Simulation summary

At the PBEsol on HSE06 geometries level, the Sn_Ga–V_Ga complex in IGZO (P2/m, No. 10) (Ga and Zn ordered in rows, charge -1, spin 1/2, about C1 symmetry, nucleus: Zn with 4 O at 1.96 to 1.99 Å, 1.99 Å from the atom with the most spin) (remark: this charge is never the stable one) shows a quadrupole coupling eQVzz/h of ⁶⁷Zn of 8.73 MHz and a net spin on the atom (in its Voronoi cell) of 0.017 electrons.

According to r2SCAN on HSE06 geometries, Au_Zn in wurtzite zinc oxide (P6₃mc, No. 186) (charge +2, spin 1/2, about Cs symmetry, nucleus: Zn with 4 O at 1.93 to 2.05 Å, 2.03 Å from the atom with the most spin) has a quadrupole coupling eQVzz/h of ⁶⁷Zn of 25.2 MHz and a net spin on the atom (in its Voronoi cell) of 0.000 electrons.